* the aqueous cleavage of the Si-N bond of Si(OH)3-NHSiH3 (a cluster model of silicon nitride) by water, no further explicit waters, etchant at 1 mol/L, an alternative to the lowest path found, associative path: ωB97M-V/C-PCM//B3LYP-D4 (remark: this method missed its lab check; ωB97M-V's Si-N barriers are far below those from measured etch rates) Gibbs free energy of activation ΔG‡ at 25 °C for the greatest climb from the reactants or any previously reached minimum 135.0 kJ/mol